Calculated properties

Crystal; Space group; System; Theory; Remark; Result; experiment
hexagonal NiSe; -; -; HSEsol; -; theoretical band gap 0.00 eV; -
ordered Si0.5Ge0.25Sn0.25; Fmm2; -1.5% [010] uniaxial strain; r2SCAN; -; "maximum distance from Si to its first-shell neighbors 2.620 Å; ⟨ε⊥⟩ 0.390 %"; -
zinc-blende ZnSe; F-43m; -; TPSS; -; electron band mass 0.11 m₀; electron mass = 0.16 m_e (298 K, density-of-states)
NbWCo6; P-6m2; -; PET-OMat-S (machine-learned potential); -; K0 238 GPa; -
TiCd; P4/nmm; +1% biaxial strain in the (001) plane; PBEsol; doubtful; strain energy 1.669 meV per atom; -
HfZr2NbN4; I-4m2; -; PBEsol; -; "density of states within about 0.2 eV of the Fermi energy 0.382 states/eV per atom; isotropic shear modulus μ (Hill approximation) 162.2 GPa; VRH Young's modulus 409.7 GPa; second-order elastic constant C11 635.9 GPa; second-order elastic constant C12 115.1 GPa; second-order elastic constant C13 113.1 GPa"; -
antifluorite Li2S; -; -2% [111] uniaxial strain; GW (G0W0 from PBE); -; theoretical minimum direct energy gap 6.135 eV; -
fcc Al; -; -; PBE; doubtful; "density of states within about 0.4 eV of the Fermi energy 0.375 states/eV per atom; isotropic shear modulus μ (Hill approximation) 27.05 GPa; VRH Young's modulus 72.62 GPa; second-order elastic constant C11 99.75 GPa; second-order elastic constant C12 65.09 GPa; Poisson's ratio (Hill) 0.342"; shear modulus = 26 GPa (bulk), Young's modulus = 70 GPa (thin rod), C11 = 106.8 GPa (fcc, single crystal), C12 = 62 GPa (fcc), Poisson's ratio = 0.355 (298 K)